{"compound": "La8CdSn5", "space_group": "I-4", "method": "r2SCAN+rVV10", "formation energy from the elements [eV per atom]": -0.8}
{"compound": "RbCuO", "space_group": "I4/mmm, no. 139", "method": "DFT (r2SCAN)", "calculated density [g/cm^3]": 4.19, "decomposition energy (negative if stable) [meV atom⁻¹]": -56, "cohesive energy [eV per atom]": 3.55}
{"compound": "Na2S4O6·2H2O", "space_group": "C2, no. 5", "method": "hybrid DFT (HSE06)", "calculated direct gap E_g^dir [eV]": 4.82}
{"compound": "BaAl4", "space_group": "I4/mmm, no. 139", "measured": "density = 3.54 g/cm³ (X-ray density)", "method": "DFT (PBEsol)", "calculated density [g/cm^3]": 3.55, "decomposition energy (negative if stable) [meV atom⁻¹]": -90, "Fermi-level density of states [per eV per atom]": 0.26}
{"compound": "(20-23) WFe2 Laves phase surface", "method": "DFT (r2SCAN)", "E_surf [J/m^2]": 3.0}
{"compound": "TiReSi", "space_group": "P-62m, no. 189", "method": "r2SCAN+DMFT at 600 K with a fixed double counting, paramagnetic", "band gap of the paramagnetic state from DMFT [eV]": 0.0, "DMFT mass enhancement 1/Z": 1.06, "equal-time local moment from DMFT [μ_B]": 1.559, "long-lived local magnetic moment (DMFT) [μ_B]": 0.05}
{"compound": "Hf4CN3", "space_group": "R-3m", "method": "DFT (r2SCAN)", "calculated density [g/cm^3]": 13.48, "decomposition energy (negative if stable) [meV atom⁻¹]": 23, "cohesive energy [eV per atom]": 7.65, "Fermi-level density of states [per eV per atom]": 0.26}
{"compound": "PtO", "space_group": "P42/mmc", "system": "(101) surface", "method": "r2SCAN+rVV10", "E_surf [J/m^2]": 1.4}
{"compound": "CaGeTe2", "space_group": "R-3m, no. 166", "method": "r2SCAN+rVV10", "volume [A^3/atom]": 29}
{"compound": "Th2C", "space_group": "R-3m, no. 166", "system": "no spin", "method": "DFT (r2SCAN)", "formation energy from the elements [eV per atom]": -0.3}
{"compound": "CaBPO5", "space_group": "P3_121, no. 152", "method": "DFT (r2SCAN)", "B_0 [GPa]": 107}
{"compound": "ZrWN2", "space_group": "P4/mmm", "method": "DFT (r2SCAN)", "remark": "the magnetic order is undecided", "total magnetic moment per atom [μ_B/atom]": 0.0}
{"compound": "CrMoSe4", "space_group": "P-6m2, no. 187", "method": "r2SCAN+rVV10", "total magnetic moment per atom [μ_B/atom]": 0.0}
{"compound": "CoPb2", "space_group": "I4/mcm, no. 140", "system": "no spin", "method": "DFT (r2SCAN)", "volume [A^3/atom]": 21}
{"compound": "LuRhGe2", "space_group": "Cmcm", "system": "no spin", "method": "r2SCAN+rVV10", "volume [A^3/atom]": 18}
{"compound": "(111) Heusler Ni2TiIn surface", "system": "no spin", "method": "DFT (r2SCAN)", "E_surf [J/m^2]": 2.0}
{"compound": "CaPtO3", "space_group": "Cmcm, no. 63", "method": "DFT (r2SCAN)", "calculated band gap [eV]": 1.7}
{"compound": "ScNbN2", "space_group": "P63/mmc", "method": "r2SCAN+rVV10", "total magnetic moment per atom [μ_B/atom]": 0.0}
{"compound": "Li2CaI4", "space_group": "C2/m, no. 12", "method": "AFQMC on cohesion (against r2SCAN+rVV10)", "ΔE_coh (AFQMC − DFT) [eV per atom]": 0.00}
{"compound": "(105) YFe2Ge2 surface", "space_group": "I4/mmm, no. 139", "method": "DFT (r2SCAN)", "E_surf [J/m^2]": 1.4}
{"compound": "Au2I3Cl", "space_group": "P-1, no. 2", "method": "r2SCAN+rVV10", "B_0 [GPa]": 14}
{"compound": "(110) Hg2ZnTeS2 surface", "space_group": "Cmc2_1, no. 36", "method": "r2SCAN+rVV10", "E_surf [J/m^2]": 0.3}
{"compound": "double hexagonal close-packed La", "measured": "bulk modulus = 24.3 GPa (300 K)", "method": "DFT (r2SCAN)", "B_0 [GPa]": 23}
{"compound": "(0001) 1T-HfS2 surface", "method": "r2SCAN+rVV10", "E_surf [J/m^2]": 0.2}
{"compound": "MgTi2O4", "space_group": "R3m, no. 160", "method": "DFT (r2SCAN)", "total magnetic moment per atom [μ_B/atom]": 0.0}
{"compound": "ZnIn2SiN4", "space_group": "I-42m, no. 121", "method": "DFT (r2SCAN)", "calculated density [g/cm^3]": 6.18, "decomposition energy (negative if stable) [meV atom⁻¹]": 66, "cohesive energy [eV per atom]": 4.23}
{"compound": "CaFe5As3", "space_group": "P2_1/m, no. 11", "method": "r2SCAN+rVV10", "total magnetic moment per atom [μ_B/atom]": 0.4}
{"compound": "HfNbC2", "space_group": "R-3m, no. 166", "method": "DFT (r2SCAN)", "formation energy from the elements [eV per atom]": -0.9}
{"compound": "(311) Fe10AlB3 surface", "space_group": "Fm-3m, no. 225", "method": "DFT (r2SCAN)", "E_surf [J/m^2]": 2.5}
{"compound": "TbPtCdIn4", "space_group": "P4/mmm, no. 123", "method": "DFT (r2SCAN)", "calculated density [g/cm^3]": 9.59, "Fermi-level density of states [per eV per atom]": 0.276}
{"compound": "Mn4Al11", "space_group": "P-1, no. 2", "method": "DFT (r2SCAN)", "relative increase in magnetic moments upon 1% volume expansion [%]": 3.53}
{"compound": "ThZr2Co9", "space_group": "R-3m, no. 166", "method": "DFT (r2SCAN)", "total magnetic moment per atom [μ_B/atom]": 0.9}